Simulation summary

At the r²SCAN+rVV10 level, LiPb(11-20) on CaI2(0001) shows a d_min (film–substrate) of 3.35 Å and a dipole potential step across the interface of 0.366 eV.

According to r²SCAN+rVV10 with HSE06 band edges, a Nb2B3(010) contact to Ba2NF(0001) (remark: this method failed a lab check: a barrier's change between two metals on one substrate) has a φBn of 0.818 eV and a φBp of 1.02 eV.

According to r²SCAN+rVV10, ZnGa2Se4(100) on ZnSe(100) has an ideal work of separation (W_sep) of 1.58 J/m^2, a d_min (film–substrate) of 2.36 Å and a dipole potential step across the interface of -0.579 eV.

According to HSE06 with spin–orbit coupling, a Cd0.9375Zn0.0625Se/Cd0.5Mg0.5Se0.5625Te0.4375 heterostructure on Zn0.125Cd0.875Se(001) has a barrier height for electrons going from Cd0.9375Zn0.0625Se to Cd0.5Mg0.5Se0.5625Te0.4375 of 0.729 eV, a barrier height for holes going from Cd0.9375Zn0.0625Se to Cd0.5Mg0.5Se0.5625Te0.4375 of -0.264 eV, a calculated energy gap of Cd0.9375Zn0.0625Se of 1.41 eV and a calculated energy gap of Cd0.5Mg0.5Se0.5625Te0.4375 of 1.87 eV.